With ωB97M-V/SMD//B3LYP-D4 with no outer waters, we obtain for aqueous [Ni(CN)(H2O)5]⁺ (octahedral, triplet, ligand bound by 1 C; ligand, in any protonation state: cyanide) a Ni charge in Knizia's intrinsic atomic orbital scheme of 1.35 e, an intrinsic atomic orbital (IAO) charge of the CN ligand of -0.80 e, an average IAO charge per water ligand of 0.09 e, a charge of the most positive hydrogen atom in the intrinsic atomic orbital basis of 0.433 e and a spin population on Ni of 1.76.

Calculations on the [Ni(C3H4N2)(H2O)5]2+ cation in aqueous media (octahedral, triplet, ligand bound by 1 ring N, protonated at ring N; ligand, in any protonation state: pyrazole) with ωB97M-V/SMD//B3LYP-D4 with no outer waters yield a Ni charge in Knizia's intrinsic atomic orbital scheme of 1.39 e, an intrinsic atomic orbital charge on the pyrazole ligand of 0.12 e, an average IAO charge per water ligand of 0.10 e, a charge of the most positive hydrogen atom in the intrinsic atomic orbital basis of 0.437 e and a spin population on Ni of 1.77.

Calculations on the [Ni(C2H6NO)(H2O)4]⁺ cation in water (octahedral, triplet, ligand bound by 1 alcohol O and 1 amine N; ligand, in any protonation state: ethanolamine) with ωB97M-V/SMD//B3LYP-D4 with no outer waters yield a Ni charge in Knizia's intrinsic atomic orbital scheme of 1.35 e, an intrinsic atomic orbital charge on the ethanolamine ligand of -0.67 e, an average IAO charge per water ligand of 0.08 e, a charge of the most positive hydrogen atom in the intrinsic atomic orbital basis of 0.431 e and a spin population on Ni of 1.74.

Calculations on [Ni(SO3)(H2O)5]⁰(aq) (octahedral, triplet, ligand bound by 1 O; ligand, in any protonation state: sulfite) with ωB97M-V/SMD//B3LYP-D4 with no outer waters yield a Ni charge in Knizia's intrinsic atomic orbital scheme of 1.37 e, an intrinsic atomic orbital (IAO) charge of the SO3 ligand of -1.56 e, an average IAO charge per water ligand of 0.04 e, a charge of the most positive hydrogen atom in the intrinsic atomic orbital basis of 0.432 e and a spin population on Ni of 1.77.